Relaxed structures from a DFT study of these cases:
- interstitial C in Ti5Si3 (P63/mcm)
- interstitial C next to a vacancy of Ti in Ti5Si3 (P63/mcm)
- C on Si's site in Ti5Si3 (P63/mcm)
- C on Si's site near Si on Ti's site in Ti5Si3 (P63/mcm)

They can include metastable forms and reference structures, such as a clean host or a free molecule. Learned potentials proposed many of the starting structures, and made any amorphous part.

A periodic cell (CSi71Ti120), relaxed in r2SCAN:
192
Lattice="14.8872 0 0 -7.4436 12.8927 0 0 0 15.3462" pbc="T T T"
Ti 3.728 2.16 0.012
Ti 11.162 2.15 0.002
Ti 0.01 4.291 0.009
Ti 7.436 4.29 0.006
Ti -0.008 8.603 0.006
Ti 7.454 8.601 0.009
Ti -3.716 10.732 0.012
Ti 3.718 10.743 0.002
Si 2.876 0 1.171
Si 10.355 0 1.278
Ti 13.016 0 1.278
Ti 0.919 1.607 1.287
Ti 8.368 1.606 1.275
Si 5.984 2.516 1.298
Si 13.423 2.525 1.284
Si 2.279 3.891 1.319
Si 9.702 3.924 1.275
Ti -2.792 4.835 1.281
Ti 4.659 4.825 1.282
Si -0.801 6.443 1.284
Ti 1.869 6.433 1.286
Si 6.643 6.45 1.284
Ti 9.313 6.46 1.286
Ti -2.785 8.068 1.282
Ti 4.651 8.058 1.281
Si -5.164 9.001 1.319
Si 2.258 8.968 1.275
Si -1.459 10.377 1.298
Si 5.979 10.368 1.284
Ti 0.925 11.287 1.275
Ti 8.363 11.286 1.287
Ti 5.521 0 1.387
Ti 3.762 2.004 2.589
Ti 11.152 2.151 2.561
Ti 0.006 4.285 2.562
Ti 7.439 4.299 2.559
Ti -0.005 8.594 2.559
Ti 7.45 8.607 2.562
Ti 3.708 10.741 2.561
Ti -3.682 10.888 2.589
Ti 2.01 0 3.837
C 4.76 0 3.837
Ti 9.295 0 3.837
Si 11.964 0 3.837
Ti 6.426 1.521 3.837
Ti -0.922 1.601 3.837
Si 1.485 2.503 3.837
Si 8.862 2.508 3.837
Si -2.265 3.921 3.837
Si 5.177 3.877 3.837
Ti 2.795 4.821 3.837
Ti 10.223 4.822 3.837
Si 0.802 6.442 3.837
Ti 5.571 6.43 3.837
Ti -1.872 6.463 3.837
Si 8.246 6.451 3.837
Ti -4.649 8.071 3.837
Ti 2.779 8.07 3.837
Si -2.266 9.015 3.837
Si 5.179 8.972 3.837
Si -5.959 10.389 3.837
Si 1.418 10.385 3.837
Ti 6.522 11.292 3.837
Ti -1.018 11.372 3.837
Ti 3.762 2.004 5.084
Ti 11.152 2.151 5.112
Ti 0.006 4.285 5.111
Ti 7.439 4.299 5.114
Ti -0.005 8.594 5.114
Ti 7.45 8.607 5.111
Ti 3.708 10.741 5.112
Ti -3.682 10.888 5.084
Ti 5.521 0 6.286
Si 10.355 0 6.395
Ti 13.016 0 6.395
Ti 0.919 1.607 6.387
Ti 8.368 1.606 6.398
Si 5.984 2.516 6.375
Si 13.423 2.525 6.389
Si 2.279 3.891 6.354
Si 9.702 3.924 6.398
Ti -2.792 4.835 6.392
Ti 4.659 4.825 6.391
Si -0.801 6.443 6.39
Ti 1.869 6.433 6.387
Si 6.643 6.45 6.39
Ti 9.313 6.46 6.387
Ti -2.785 8.068 6.391
Ti 4.651 8.058 6.392
Si -5.164 9.001 6.354
Si 2.258 8.968 6.398
Si -1.459 10.377 6.375
Si 5.979 10.368 6.389
Ti 0.925 11.287 6.398
Ti 8.363 11.286 6.387
Si 2.876 0 6.502
Ti 3.728 2.16 7.661
Ti 11.162 2.15 7.671
Ti 0.01 4.291 7.664
Ti 7.436 4.29 7.667
Ti -0.008 8.603 7.667
Ti 7.454 8.601 7.664
Ti -3.716 10.732 7.661
Ti 3.718 10.743 7.671
Si 4.519 0 8.917
Ti -0.932 1.613 8.95
Ti 6.511 1.606 8.949
Si -2.261 3.922 8.947
Ti 2.791 4.83 8.938
Ti -1.859 6.449 8.947
Si 0.806 6.446 8.942
Ti 5.585 6.444 8.947
Si 8.25 6.447 8.942
Ti -4.653 8.063 8.938
Si 5.183 8.971 8.947
Ti -0.932 11.287 8.949
Ti 6.512 11.279 8.95
Ti 1.857 0 8.974
Ti 9.307 0 8.955
Si 11.969 0 8.951
Si 1.46 2.524 8.953
Si 8.9 2.525 8.952
Si 5.179 3.918 8.957
Ti 10.234 4.833 8.951
Ti 2.791 8.059 8.951
Si -2.264 8.975 8.957
Si -5.984 10.368 8.953
Si 1.456 10.368 8.952
Ti 3.724 2.141 10.229
Ti 11.166 2.151 10.23
Ti 0.002 4.298 10.227
Ti 7.444 4.299 10.228
Ti 0.001 8.594 10.228
Ti 7.445 8.594 10.227
Ti 3.722 10.742 10.23
Ti -3.72 10.751 10.229
Si 2.915 0 11.51
Ti 5.581 0 11.51
Si 10.362 0 11.51
Ti 13.026 0 11.51
Ti 0.93 1.613 11.51
Ti 8.375 1.613 11.51
Si -1.457 2.527 11.51
Si 5.985 2.526 11.51
Si 2.265 3.917 11.51
Si 9.707 3.922 11.51
Ti -2.79 4.833 11.51
Ti 4.653 4.833 11.51
Si -0.805 6.445 11.51
Ti 1.86 6.444 11.51
Si 6.639 6.447 11.51
Ti 9.303 6.449 11.51
Ti -2.79 8.06 11.51
Ti 4.654 8.059 11.51
Si -5.178 8.976 11.51
Si 2.263 8.97 11.51
Si -1.458 10.367 11.51
Si 5.986 10.365 11.51
Ti 0.932 11.28 11.51
Ti 8.373 11.28 11.51
Ti 3.724 2.141 12.791
Ti 11.166 2.151 12.789
Ti 0.002 4.298 12.792
Ti 7.444 4.299 12.791
Ti 0.001 8.594 12.791
Ti 7.445 8.594 12.792
Ti 3.722 10.742 12.789
Ti -3.72 10.751 12.791
Ti 1.857 0 14.046
Si 4.519 0 14.102
Ti 9.307 0 14.064
Si 11.969 0 14.068
Ti -0.932 1.613 14.07
Ti 6.511 1.606 14.07
Si 1.46 2.524 14.066
Si 8.9 2.525 14.067
Si -2.261 3.922 14.072
Si 5.179 3.918 14.062
Ti 2.791 4.83 14.081
Ti 10.234 4.833 14.068
Ti -1.859 6.449 14.072
Si 0.806 6.446 14.077
Ti 5.585 6.444 14.072
Si 8.25 6.447 14.077
Ti -4.653 8.063 14.081
Ti 2.791 8.059 14.068
Si -2.264 8.975 14.062
Si 5.183 8.971 14.072
Si -5.984 10.368 14.066
Si 1.456 10.368 14.067
Ti -0.932 11.287 14.07
Ti 6.512 11.279 14.07

A periodic cell (CSi72Ti119), relaxed in r2SCAN:
192
Lattice="14.8872 0 0 -7.4436 12.8927 0 0 0 15.3462" pbc="T T T"
Ti 11.169 2.142 0.003
Ti 3.652 2.25 0.025
Ti 7.46 4.291 -0.001
Ti 7.446 8.588 -0.001
Ti 3.709 10.728 0.004
Ti -3.727 10.767 0.005
Ti 0.167 4.275 0.14
C 2.602 4.084 1.127
Ti 5.572 0.005 1.274
Si 2.896 0.05 1.283
Ti 8.368 1.604 1.272
Ti 1.058 1.871 1.319
Si -1.447 2.519 1.254
Si 5.974 2.533 1.274
Si 9.713 3.913 1.293
Ti -2.788 4.834 1.304
Ti 4.6 4.806 1.264
Ti 1.915 6.307 1.27
Si 6.628 6.432 1.274
Ti 9.304 6.444 1.279
Si -0.771 6.451 1.254
Ti -2.788 8.037 1.275
Ti 4.653 8.043 1.278
Si 2.26 8.914 1.289
Si -5.18 8.977 1.274
Si -1.462 10.363 1.29
Si 5.982 10.358 1.274
Ti -6.523 11.302 1.277
Ti 0.941 11.26 1.272
Si 2.926 12.887 1.294
Ti 5.612 12.891 1.286
Ti 3.641 2.25 2.524
Ti 11.203 2.158 2.558
Si -0.122 4.315 2.593
Ti 7.444 4.297 2.555
Ti -0.005 8.555 2.555
Ti 7.442 8.589 2.555
Ti 3.717 10.722 2.555
Ti -3.736 10.762 2.551
Ti 2.715 4.727 3.625
Ti 1.839 0.001 3.82
Si 4.509 0.026 3.796
Ti 6.505 1.624 3.833
Ti 13.94 1.583 3.84
Si 8.904 2.523 3.821
Si 5.165 3.934 3.814
Ti 10.235 4.84 3.836
Ti -1.863 6.447 3.827
Ti 5.568 6.446 3.838
Si 8.244 6.445 3.841
Si 0.808 6.451 3.824
Ti 2.799 8.03 3.838
Ti -4.653 8.059 3.835
Si -2.264 8.976 3.819
Si 5.177 8.964 3.842
Si 1.452 10.352 3.83
Si 8.896 10.37 3.834
Ti -0.938 11.291 3.835
Ti 6.503 11.27 3.841
Ti 1.855 12.883 3.842
Si 4.517 12.88 3.82
Si 1.451 2.489 3.936
Si 12.593 3.898 3.867
Ti 3.744 2.145 5.101
Ti 11.151 2.129 5.119
Ti -0.018 4.305 5.053
Ti 7.43 4.292 5.109
Ti -0.003 8.591 5.114
Ti 7.443 8.595 5.115
Ti 3.715 10.741 5.114
Ti -3.719 10.755 5.105
Si 2.249 3.913 6.325
Si 2.915 0.001 6.395
Ti 5.58 0.002 6.381
Ti 13.023 0.002 6.386
Ti 0.926 1.611 6.393
Ti 8.369 1.61 6.39
Si -1.462 2.532 6.386
Si 5.98 2.528 6.404
Si 9.703 3.92 6.395
Ti -2.789 4.83 6.375
Ti 4.636 4.843 6.383
Si -0.802 6.437 6.392
Ti 1.858 6.435 6.365
Si 6.635 6.445 6.391
Ti 9.3 6.446 6.393
Ti -2.788 8.053 6.385
Ti 4.656 8.062 6.399
Si -5.176 8.974 6.388
Si 2.265 8.963 6.395
Si -1.46 10.367 6.39
Si 5.983 10.368 6.395
Ti -6.514 11.28 6.393
Ti 0.929 11.274 6.395
Si 2.911 12.887 6.402
Ti 11.168 2.149 7.675
Ti 3.707 2.161 7.664
Ti 0.011 4.291 7.654
Ti 7.444 4.298 7.67
Ti -0.002 8.591 7.67
Ti 7.446 8.595 7.672
Ti -3.721 10.746 7.669
Ti 3.718 10.739 7.674
Si 4.523 0.007 8.948
Si 1.454 2.527 8.947
Si -2.253 3.921 8.948
Si 5.179 3.922 8.943
Ti 2.788 4.832 8.945
Si 0.806 6.44 8.94
Ti 1.859 0.001 8.952
Si 11.97 -0.001 8.952
Ti -0.931 1.612 8.951
Ti 6.513 1.615 8.951
Si 8.906 2.526 8.954
Ti 10.24 4.834 8.955
Ti -1.857 6.444 8.955
Ti 5.587 6.447 8.951
Si 8.253 6.445 8.952
Ti -4.652 8.061 8.95
Ti 2.793 8.054 8.954
Si -2.263 8.972 8.952
Si 5.182 8.972 8.954
Si -5.983 10.369 8.951
Si 1.455 10.363 8.956
Ti -0.934 11.282 8.951
Ti 6.514 11.28 8.952
Ti 1.862 12.89 8.956
Ti 3.715 2.159 10.23
Ti 11.174 2.152 10.237
Ti 0.01 4.298 10.234
Ti 7.446 4.297 10.231
Ti 0.001 8.587 10.234
Ti 7.449 8.596 10.23
Ti -3.718 10.747 10.233
Ti 3.722 10.744 10.233
Si 2.918 0.003 11.51
Ti 5.581 0.002 11.519
Si 10.366 0.005 11.516
Ti 13.032 0.001 11.512
Ti 0.932 1.612 11.495
Ti 8.376 1.616 11.514
Si -1.447 2.53 11.519
Si 5.983 2.529 11.506
Si 2.258 3.918 11.549
Si 9.715 3.921 11.52
Ti -2.78 4.83 11.534
Ti 4.647 4.842 11.498
Si -0.8 6.437 11.517
Ti 1.866 6.44 11.513
Si 6.641 6.446 11.506
Ti 9.308 6.447 11.509
Ti -2.786 8.054 11.515
Ti 4.658 8.06 11.507
Si -5.174 8.974 11.512
Si 2.267 8.968 11.512
Si -1.455 10.364 11.517
Si 5.988 10.367 11.508
Ti -6.51 11.279 11.51
Ti 0.935 11.28 11.512
Ti 3.73 2.153 12.797
Ti 11.189 2.159 12.801
Ti 0 4.308 12.825
Ti 7.446 4.297 12.789
Ti 0.006 8.577 12.796
Ti 7.448 8.592 12.789
Ti 3.724 10.743 12.792
Ti -3.72 10.755 12.797
Si 1.442 2.501 13.977
Ti 1.848 0.003 14.081
Si 4.514 0.028 14.093
Ti -0.921 1.604 14.099
Ti 6.522 1.612 14.064
Si 8.914 2.527 14.063
Si -2.212 3.917 14.14
Si 5.196 3.923 14.055
Ti 10.265 4.836 14.083
Ti -1.84 6.445 14.093
Si 0.82 6.427 14.101
Ti 5.587 6.445 14.061
Si 8.259 6.441 14.066
Ti 2.797 8.042 14.067
Ti -4.651 8.063 14.068
Si -2.263 8.978 14.069
Si 5.18 8.966 14.068
Si -5.987 10.369 14.072
Si 1.456 10.364 14.056
Ti -0.934 11.295 14.074
Ti 6.509 11.268 14.064
Ti 1.865 12.89 14.071
Si 4.534 12.885 14.074
Ti 2.773 4.768 14.204
Ti 0.004 8.605 15.341
